{"formula": "Ti2Br3ClI2", "sg": "Pm", "xc": "DFT-LDA", "remark": "doubtful: it includes the strain energy of another functional's geometry", "energy of mixing from TiBr2I and TiCl2I in the Cmcm structure [meV/atom]": 2.642}